Computed values

| Compound | Symmetry | Method | Remark | Magnetic moment per atom [μ_B/atom] |
|---|---|---|---|---|
| gadolinium metaborate | C2/c | r²SCAN | the magnetic order is undecided | 0.7 |